Formula; System; Theory; Shortest nonbonded distance from adsorbate H to surface Co [Å]
SiMe3(OEt) adsorbed on Co(0001), with a full layer of H in fcc hollows; molecularly adsorbed at 1.19 per nm²; r2SCAN+rVV10; 2.87